At the DFT-PBE level, the neutral point defect H_{i} in trigonal Se [P3121] (simulation box of 27 atoms) shows a calculated maximum bandgap in the neighbourhood of the Fermi energy of 0.208 eV and a calculated energy of the lowest unoccupied state relative to the highest occupied state of 0.000 eV. As measured, undoped Se (hexagonal, P3121) has a band gap of 1.74 eV (300 K).